First-principles data

Task: estimate the HSE result for the (001) facet of In₂Hf (space group I4₁/amd, tetragonal) (t_film = 20.1 Å).
Answer: calculated band-gap energy 0.00 eV